Simulation summary

With r²SCAN, we obtain for RuAl (CsCl prototype), Σ3 (112)[1-10] symmetric tilt grain boundary, Mn on Ru site (one segregated atom for every 0.87 nm² of boundary) (remark: not checked against measurements; the host has moments that may be an artifact) a segregation energy from a substitutional site in bulk RuAl (negative if bound) (most stable site) of -0.29 eV.